First-principles data

Calculations on an In atom (with a share of the trapped electrons; neighbours O at 2.09, 2.20, 2.37 and 2.59 Å; nearest metal Ga at 2.75 Å; 2.71 Å from the defect) at interstitial H (charge -1; as a hydroxyl; nearest metals Zn at 2.2 Å, In at 2.6 Å, Ga at 2.6 Å, In at 2.7 Å and In at 2.8 Å) in melt-quenched amorphous InGaZnO4 (quench rate 3 K/ps) with r2SCAN (remark: a learned potential made the glass; metals trap two of the electrons, and in HSE06 such forms are almost never as stable as charge +1; includes a lasting rearrangement of the glass) yield a change in s-orbital occupation in the atomic sphere relative to the same atom in the defect-free structure of 0.24.